monoclinic Na<sub>3</sub>Cd<sub>2</sub>IrO<sub>6</sub> [C2/m, no. 12]; r2SCAN; density of states at the Fermi level with spin-orbit coupling 0.14 per eV per atom